First-principles data

| Crystal | Space group | Theory | Result |
|---|---|---|---|
| SnCdO2 | P4mm | r²SCAN+D3(BJ) | crystallographic density D_x 6.541 g/cc; average nearest-neighbour interatomic distance 2.186 Å; lattice parameter a 3.887 Å; lattice constant c 4.421 Å; average distance from the Cd site to its 4 nearest neighbors 2.233 Å |
| Mo5ZrN6 | C2/m, no. 12 | DFT-PBE | crystallographic density D_x 8.629 g/cc; average nearest-neighbour interatomic distance 2.141 Å; lattice parameter a 17.35 Å; b lattice parameter 2.968 Å; lattice constant c 5.105 Å; β (conventional cell) 106.5 degrees |
| Fe2CoNi9 | Cmmm | DFT-PBEsol | crystallographic density D_x 9.171 g/cc; average nearest-neighbour interatomic distance 2.454 Å; lattice parameter a 4.931 Å; b lattice parameter 14.76 Å; lattice constant c 3.477 Å; average distance from the Co site to its 12 nearest neighbors 2.456 Å |
| AlGaSe3 | C2/m, no. 12 | DFT (r2SCAN) | crystallographic density D_x 4.954 g/cc; average nearest-neighbour interatomic distance 2.433 Å; lattice parameter a 16.30 Å; b lattice parameter 3.814 Å; lattice constant c 7.377 Å; β (conventional cell) 102.7 degrees |